Calculated properties

Calculations on Co$_{3}$Ti$_{3}$Ge$_{2}$Si [P-6, hexagonal] with revPBE yield a DOS near E$_{F}$ (about ±0.2 eV) of 0.771 states/eV per atom.
Calculations on FeB-type TiSi [Pnma, orthorhombic] (+1% equibiaxial strain in (100)) with DFT (LDA) yield a DOS near E$_{F}$ (about ±0.2 eV) of 0.292 states/eV per atom, a strain energy of 2.688 meV/atom and a ⟨σ$_{∥}$⟩ (tension positive) of 3.023 GPa.
With DFT-PBEsol, we obtain for WTaS$_{3}$Se [P3m1, trigonal] a DOS near E$_{F}$ (about ±0.2 eV) of 0.403 states/eV per atom.
With RPBE, we obtain for Al3N2P [P3m1] a DOS near E$_{F}$ (about ±0.2 eV) of 0.108 states/eV per atom.